Within r2SCAN+rVV10, CsCuHgS2 in P2/c is found to have a Cu–S nearest-neighbor distance of 2.14 Å, a Hg–S nearest-neighbor distance of 2.55 Å and a Cs–S nearest-neighbor distance of 3.48 Å.
Within r2SCAN+U, KBaUO4 in I4mm is found to have a U–O nearest-neighbor distance of 2.05 Å, a Ba–O nearest-neighbor distance of 2.57 Å and a K–O nearest-neighbor distance of 2.65 Å.
Within r2SCAN+rVV10, Tl2LaP2S7 in C2/m is found to have a P–S nearest-neighbor distance of 2.00 Å, a La–S nearest-neighbor distance of 2.90 Å and a Tl–S nearest-neighbor distance of 3.13 Å.
Y2UAs3 in I4/mmm was studied in r2SCAN, where its Y–As nearest-neighbor distance equals 2.90 Å and its U–As nearest-neighbor distance equals 2.91 Å.
Within r2SCAN, TiNbIr2 in P4/mmm is found to have a Ti–Ir nearest-neighbor distance of 2.62 Å and a Nb–Ir nearest-neighbor distance of 2.87 Å.
Within r2SCAN+rVV10, K2SbAs in Amm2 is found to have a Sb–As nearest-neighbor distance of 2.70 Å and a K–As nearest-neighbor distance of 3.39 Å.
Within r2SCAN, KSr2OsO5 in Immm is found to have an Os–O nearest-neighbor distance of 1.94 Å, a Sr–O nearest-neighbor distance of 2.44 Å and a K–O nearest-neighbor distance of 2.98 Å.
Ni2AuGa in P4/mmm was studied in r2SCAN, where its Ni–Au nearest-neighbor distance equals 2.61 Å and its Ni–Ga nearest-neighbor distance equals 2.61 Å.
Within r2SCAN, Zr2CuGa2 in P4/mbm is found to have a Cu–Ga nearest-neighbor distance of 2.50 Å and a Zr–Ga nearest-neighbor distance of 2.75 Å.
CoPd2Au in P4/mmm was studied in r2SCAN, where its Co–Pd nearest-neighbor distance equals 2.61 Å and its dNN(Au–Au) equals 2.76 Å.
Within r2SCAN, HfPdAu in P4/nmm is found to have a Hf–Pd nearest-neighbor distance of 2.80 Å and a Pd–Au nearest-neighbor distance of 2.82 Å.
Within r2SCAN+U+rVV10, CrUI6 in C2/m is found to have a Cr–I nearest-neighbor distance of 2.77 Å and a U–I nearest-neighbor distance of 3.00 Å.
Within r2SCAN, FeCoNiZn in F-43m is found to have a Co–Zn nearest-neighbor distance of 2.46 Å, a Fe–Co nearest-neighbor distance of 2.46 Å and a Fe–Ni nearest-neighbor distance of 2.46 Å.
Cs4V2S7 in C2/m was studied in r2SCAN+rVV10, where its V–S nearest-neighbor distance equals 2.11 Å and its Cs–S nearest-neighbor distance equals 3.32 Å.
Sr3MgOs2O9 in P-3m1 was studied in r2SCAN, where its Os–O nearest-neighbor distance equals 1.91 Å, its Mg–O nearest-neighbor distance equals 2.03 Å and its Sr–O nearest-neighbor distance equals 2.73 Å.
Within r2SCAN, MnPd14Bi in P4/mmm is found to have a dNN(Pd–Pd) of 2.76 Å, a Mn–Pd nearest-neighbor distance of 2.78 Å and a Pd–Bi nearest-neighbor distance of 2.81 Å.